Computed values

Q: What does r2SCAN give for Ti3MoCu2 (P-3m1, trigonal)?
A: The mean atomic volume is 15 A^3/atom.